monoclinic FeNbO₄ (space group C2/m)
functional: r2SCAN+U
remark: without LO-TO splitting
top optical phonon: 874 cm⁻¹
measured: FeNbO4 (monoclinic, P2/c): highest zone-centre phonon 818 cm⁻¹ (Ag, highest Raman-active mode, Raman spectroscopy)

Ba6N2Se3 (space group R-3c), temperature: 600, bands: hse06, carriers: holes, doping: 19
functional: AMSET without the carriers' screening of phonons (r2SCAN's bands fitted to HSE06's, with spin-orbit coupling)
mobility of holes at 600 K by AMSET: 1 cm²/(V s)
mobility of holes at 600 K by AMSET along the second-best axis: 0.0 cm²/(V s)
share of polar phonons in the pure crystal's scattering of holes at 600 K: 96 %
rate at which polar phonons scatter holes in the pure crystal at 600 K: 839.0 per ps
mobility with 10¹⁹ holes per cm³ at 600 K by AMSET: 1 cm²/(V s)
conductivity with 10¹⁹ holes per cm³ at 600 K by AMSET: 1 S/cm